Computed values

Formula & System & Method & Remark & IP [eV] \\
\hline
ordered GeS1.5Se0.5 & sheet & DFT-PBE & doubtful & 6.05 \\
BiInTe3 & sheet & HSE06@PBE & doubtful & 4.61 \\
Pt4Se3S3Te2 & sheet & DFT (LDA) & doubtful & 5.12 \\
InS & sheet, on the lattice of InSe & HSE06@PBE & - & 6.61 \\
GeBiSbS4 & sheet & MS2 & - & 6.01 \\
stannic selenide (SnSe2) & sheet, +2.4% biaxial strain in its plane & DFT-PBE & - & 6.24 \\
ordered W0.5Mo0.5S2 & sheet, -2% uniaxial strain in its plane, at right angles to a shortest lattice vector & DFT-PBE & - & 5.84 \\
SnGeS2 & sheet, +1.5% uniaxial strain in its plane, at right angles to a shortest lattice vector & DFT (LDA) & - & 5.13 \\
molybdenum(IV) selenide (MoSe2) & sheet, +2.4% uniaxial strain in its plane, at right angles to a shortest lattice vector & DFT-PBE & - & 5.36 \\
germanium(II) selenide (GeSe) & sheet, +6% uniaxial strain along a shortest lattice vector, other dimensions held & DFT (LDA) & - & 4.82 \\
platinum ditelluride (PtTe2) & sheet & DFT-r2SCAN & - & 4.92 \\
diantimony trisulfide (Sb2S3) & sheet, +2% uniaxial strain in its plane, at right angles to a shortest lattice vector & DFT-PBEsol & - & 5.39 \\